With r2SCAN+rVV10, we obtain for aniline adsorbed on α-cristobalite SiO2(101) surface with a single-silanol density of 4.9 nm⁻² (lateral cell area: 1.63 nm²) (remark: not checked against measurements) a molecular adsorption energy (negative if bound) of -0.85 eV.